Hf3Co3Ge2Si in P-62m by MS2 (remark: doubtful) => magnetic moment 0.35 μB per atom
Mn2CoPdNi12 in I4/mmm by DFT (PBE) => magnetic moment 0.99 μB per atom
Ca2Mg2Fe9O17 in P1 by DFT (r2SCAN) => magnetic moment 0.47 μB per atom
CuFeSe2 in P3m1, ε_biax = +1.5% in the (0001) plane, all other strains zero by DFT-LDA => magnetic moment 0.94 μB per atom
AgCo2Ni in P4mm, in the unit cell of FeCo2Ni by DFT-LDA => magnetic moment 0.88 μB per atom
Ba2SbVO6 in Pm by hybrid DFT (HSE06) (remark: doubtful: the k-mesh, or the interpolation on it, may be too coarse) => magnetic moment 0.08 μB per atom
Sr2RuSnO6 in P4/mbm by hybrid DFT (HSE06) => magnetic moment 0.20 μB per atom
CsCuVN2 in P-4m2 by DFT (r2SCAN) (remark: doubtful) => magnetic moment 0.19 μB per atom
Ni3ZnN in Pm-3m, in the unit cell of Ni3ZnC by rSCAN => magnetic moment 0.00 μB per atom
Mo3ReS5Se3 in P3m1, +1.6% equibiaxial strain in (0001) by PBE+D3(BJ) => magnetic moment 0.04 μB per atom
TaTiN2 in Amm2 by vdW-DF-cx => magnetic moment 0.01 μB per atom
BaNiCu9P4 in C2/m by DFT (PBE) => magnetic moment 0.00 μB per atom